crystal & system & method & remark & oxygen-17 quadrupolar coupling C_Q [MHz] \\
\hline
amorphous InGaZnO4 (cooled at 3 K/ps) & O atom (bonded to 4 Zn at 1.89 to 2.10 Å), defect-free, quenched sample 5 & r²SCAN with semicore states & such values missed their lab check; a learned potential made the glass & -1.67 \\